Crystal, Space group, System, Method, Remark, Result
Zr5Sb3Se, "P6_3/mcm, No. 193", r2SCAN-relaxed structure, r²SCAN + SOC, -, "ρλ along the a axis at constant λ 27.2 ×10⁻¹⁶ Ω m²; product of bulk resistivity and electron mean free path for current along c, with constant mean free path 15.1 ×10⁻¹⁶ Ω m²; resistivity times electron mean free path (same λ for all states, from the directional mean of the conductivity) 21.5 ×10⁻¹⁶ Ω m²"
Pt7Cu, Fm-3m, -, r²SCAN + SOC, not checked against measurements, "product of bulk resistivity and electron mean free path, ρ₀λ, for constant mean free path 5.89 ×10⁻¹⁶ Ω m²"
TlMgLi2, "Fm-3m, No. 225", r2SCAN-relaxed structure, hybrid DFT (HSE06), -, "product of bulk resistivity and electron mean free path, ρ₀λ, for constant mean free path 11.4 ×10⁻¹⁶ Ω m²"
CsCl-type TlCa, "Pm-3m, No. 221", r2SCAN-relaxed structure, DFT (PBEsol), -, "product of bulk resistivity and electron mean free path, ρ₀λ, for constant mean free path 11.7 ×10⁻¹⁶ Ω m²"
Ag2Ca, "Imma, No. 74", "r2SCAN-relaxed structure, a < b < c", DFT (PBEsol), -, "ρλ along the a axis at constant λ 12.1 ×10⁻¹⁶ Ω m²; product of bulk resistivity and electron mean free path for current along b, with constant mean free path 19.1 ×10⁻¹⁶ Ω m²; product of bulk resistivity and electron mean free path for current along c, with constant mean free path 15.8 ×10⁻¹⁶ Ω m²; resistivity times electron mean free path (same λ for all states, from the directional mean of the conductivity) 15.1 ×10⁻¹⁶ Ω m²"
Mg5In2, Ibam, "r2SCAN structure, axes c < a < b", LAK, -, "ρλ along the a axis at constant λ 15.3 ×10⁻¹⁶ Ω m²; product of bulk resistivity and electron mean free path for current along b, with constant mean free path 14.0 ×10⁻¹⁶ Ω m²; product of bulk resistivity and electron mean free path for current along c, with constant mean free path 16.2 ×10⁻¹⁶ Ω m²; resistivity times electron mean free path (same λ for all states, from the directional mean of the conductivity) 15.1 ×10⁻¹⁶ Ω m²"
D019 SnNi3, -, -, LAK, not checked against measurements, "ρλ along the a axis at constant λ 19.4 ×10⁻¹⁶ Ω m²; product of bulk resistivity and electron mean free path for current along c, with constant mean free path 7.62 ×10⁻¹⁶ Ω m²; product of bulk resistivity and electron mean free path, averaged over current directions, with constant mean free path 12.8 ×10⁻¹⁶ Ω m²"
LiNi2Sn, Fm-3m, -, hybrid DFT (HSE06), "not checked against measurements; the lattice has imaginary phonons at 295 K in one or more functionals; this method has a lower state, which isn't used", "product of bulk resistivity and electron mean free path, ρ₀λ, for constant mean free path 7.35 ×10⁻¹⁶ Ω m²"
Al2SrH2, "P-3m1, No. 164", r2SCAN-relaxed structure, DFT (r2SCAN), -, "ρλ along the a axis at constant λ 123 ×10⁻¹⁶ Ω m²; product of bulk resistivity and electron mean free path for current along c, with constant mean free path 167 ×10⁻¹⁶ Ω m²; resistivity times electron mean free path (same λ for all states, from the directional mean of the conductivity) 135 ×10⁻¹⁶ Ω m²"
AuHf, "P4/nmm, No. 129", r2SCAN-relaxed structure, hybrid DFT (HSE06), -, "ρλ along the a axis at constant λ 12.1 ×10⁻¹⁶ Ω m²; product of bulk resistivity and electron mean free path for current along c, with constant mean free path 26.0 ×10⁻¹⁶ Ω m²; resistivity times electron mean free path (same λ for all states, from the directional mean of the conductivity) 14.8 ×10⁻¹⁶ Ω m²"
Ni3Sb, Pmmn, "r2SCAN structure, axes a < c < b", hybrid DFT (HSE06), -, "ρλ along the a axis at constant λ 6.72 ×10⁻¹⁶ Ω m²; product of bulk resistivity and electron mean free path for current along b, with constant mean free path 11.4 ×10⁻¹⁶ Ω m²; product of bulk resistivity and electron mean free path for current along c, with constant mean free path 8.51 ×10⁻¹⁶ Ω m²; resistivity times electron mean free path (same λ for all states, from the directional mean of the conductivity) 8.47 ×10⁻¹⁶ Ω m²"
PdBi, P63/mmc, -, r²SCAN + SOC, not checked against measurements, "ρλ along the a axis at constant λ 11.7 ×10⁻¹⁶ Ω m²; product of bulk resistivity and electron mean free path for current along c, with constant mean free path 14.4 ×10⁻¹⁶ Ω m²; product of bulk resistivity and electron mean free path, averaged over current directions, with constant mean free path 12.5 ×10⁻¹⁶ Ω m²"